DFT results

tetragonal CuNa5O2Te in P4/mmm was studied in PBEsol, where its average volume per atom equals 20.5 Å^3/atom.

Within optB88-vdW, rhombohedral Zr3SeS5 in R3 is found to have an E_form of -1.79 eV atom⁻¹.

Within PET-OMat-S (machine-learned potential), In4Ga2P3As3 in P3m1 is found to have an average volume per atom of 26.1 Å^3/atom.

trigonal MoV2S5Te in P3m1 was studied in PBEsol+SOC, where its DOS within ~0.2 eV of EF equals 0.422 states/eV per atom, its largest local spin magnetic moment μ_spin equals 0.781 μB and its largest single-atom μ_orb (magnitude) equals 0.010 μB.

Within PBEsol, tetragonal AlCu2Ni in P4/mmm is found to have a DOS within ~0.2 eV of EF of 0.464 states/eV per atom, a Fermi-surface average of vF of 5.458 10⁵ m/s, a G_VRH of 65.18 GPa, a Young's modulus (Voigt–Reuss–Hill average) of 173.1 GPa, an elastic modulus C11 of 208.8 GPa and an elastic modulus C12 of 160.9 GPa.

Within HSE06, monoclinic Pb3Sn2Se6 in C2 is found to have a calculated E_gap of 0.61 eV.

tetragonal Ir2MoTiY in I-4m2 was studied in r2SCAN, where its ρλ figure of merit for c-axis transport equals 18.97 10⁻¹⁶ Ω m².

Within r2SCAN, monoclinic CaSrGe2Se4 in P2/m (under biaxial strain of -2.4% in the (001) plane) (remark: without LO-TO splitting) is found to have a highest phonon wavenumber at q = 0 (without LO–TO splitting) of 214 cm-1.

Within evGW@r2SCAN, wolframite-type ScTaO4 in P2/c (-1% uniaxial strain along [010]) is found to have a calculated E_gap of 6.80 eV.

rhombohedral IrCoSi4 in R-3m was studied in HSE06, where its DOS within ~0.2 eV of EF equals 0.251 states/eV per atom.

Within PBEsol, Cd2Zn4S5Se in R3m is found to have a lowest optical-branch frequency at the BZ center (negative for an imaginary mode) of 29.34 cm-1.

tetragonal LiCsO in P4/nmm was studied in B3PW91, where its calculated E_gap equals 3.28 eV.